## Co(acac)3 adsorbed on Co/Si-terminated CoSi(100) precovered with 1.9 N(CH3)2 per nm², 1.56 nm² cell, acac: acetylacetonate
rev-vdW-DF2 results
smallest bond length between C of the adsorbate and Co of the surface: 2.06 Å
smallest bond length between O of the adsorbate and Si of the surface: 1.79 Å
smallest bond length between O of the adsorbate and Co of the surface: 2.04 Å
longest C-C bond length in the adsorbate: 1.51 Å
longest Co–O bond in the adsorbed species: 1.93 Å
longest C–O bond in the adsorbed species: 1.43 Å

## CO on H-covered Co(0001) (θ_H = 1 ML, fcc hollows), not dissociated, surface concentration 1.19E14 cm-2
r²SCAN+rVV10 results
shortest C_ads–Co_surf bond distance: 1.91 Å
largest C-O bond length change upon adsorption: 0.047 Å